We ran DFT (r2SCAN) on o-Fe3B and found that its compression modulus is 210 GPa.
When Sr2VO4I (space group Pbcm) is calculated with DFT (r2SCAN), the compression modulus is 60 GPa.
We ran DFT (r2SCAN) on tetragonal Y5Pd2Au (space group I4/mcm) and found that its compression modulus is 71 GPa.
When Bi3GeVMoO12 (space group P21/m) is calculated with DFT (r2SCAN), the compression modulus is 34 GPa.
When orthorhombic ZnB6N6 (space group Pmm2) is calculated with DFT (r2SCAN), the compression modulus is 103 GPa.
We ran DFT (r2SCAN) on monoclinic Mo6Os7Pt2N3 (space group Cm) and found that its compression modulus is 359 GPa.
We ran DFT (r2SCAN) on rhombohedral TiMoN2 (space group R-3m) and found that its compression modulus is 325 GPa.
When rhombohedral SrCa2SnTe4 (space group R-3m) is calculated with r²SCAN+rVV10, the compression modulus is 41 GPa.
When orthorhombic FeTe (space group Cmme) is calculated with DFT (r2SCAN), the compression modulus is 16 GPa.
When monoclinic K2PbSnBr2Cl4 (space group P21/m) is calculated with r²SCAN+rVV10, the compression modulus is 25 GPa.
We ran DFT (r2SCAN) on monoclinic Gd8Si4O19 (space group P21) and found that its compression modulus is 126 GPa.
When SnSe2 (space group Pna21) is calculated with DFT (r2SCAN), the compression modulus is 14 GPa.
We ran r²SCAN+rVV10 on triclinic La6CuW2O13Cl5 (space group P-1) and found that its compression modulus is 105 GPa.
We ran DFT (r2SCAN) on orthorhombic K2BeS2 (space group Ibam) and found that its compression modulus is 31 GPa.
When cubic NaCr2O4 (space group Fd-3m) is calculated with DFT (r2SCAN), the compression modulus is 153 GPa.
We ran r²SCAN+rVV10 on trigonal SrHf2N3 (space group P-3m1) and found that its compression modulus is 201 GPa.
We ran DFT (r2SCAN) on monoclinic Mg6SeS5 (space group C2/m) and found that its compression modulus is 77 GPa.
When CdBeS2 (space group Pca21) is calculated with r²SCAN+rVV10, the compression modulus is 78 GPa.
When Gd12Mg3Al10Si6O48 (space group P1) is calculated with DFT (r2SCAN), the compression modulus is 160 GPa.
When hexagonal Cs2Sc18S21 (space group P-62m) is calculated with DFT (r2SCAN), the compression modulus is 72 GPa.
We ran DFT (r2SCAN) on Ra2Pa2O7 (space group Imma) and found that its compression modulus is 108 GPa.
When N-wollastonite (YSiO2N) (space group C2/c) is calculated with DFT (r2SCAN), the compression modulus is 133 GPa.
We ran DFT (r2SCAN) on benitoite-type BaSi4O9 and found that its compression modulus is 147 GPa.
We ran DFT (r2SCAN) on rhombohedral CaHf2ZrN4 (space group R-3m) and found that its compression modulus is 221 GPa.
When monoclinic ordered W0.5Mo0.5O3 (space group P21/c) is calculated with DFT (r2SCAN), the compression modulus is 38 GPa.
We ran r²SCAN+U on triclinic Sr8ScV3O16 (space group P-1) and found that its compression modulus is 132 GPa.
We ran r²SCAN+rVV10 on CsMgSc23Hf6Se32S16 (space group P2/m) and found that its compression modulus is 24 GPa.
When monoclinic ZnSc2GeS6 (space group P21/c) is calculated with DFT (r2SCAN), the compression modulus is 36 GPa.
We ran r²SCAN+rVV10 on tetragonal MgZn2Te3 (space group I-4m2) and found that its compression modulus is 47 GPa.
We ran r²SCAN+rVV10 on ReI3 (space group Pmmn) and found that its compression modulus is 18 GPa.
We ran DFT (r2SCAN) on monoclinic KLi2VSi4O12 (space group C2) and found that its compression modulus is 72 GPa.
We ran DFT (r2SCAN) on cubic Sc3AsSe3 (space group I4132) and found that its compression modulus is 61 GPa.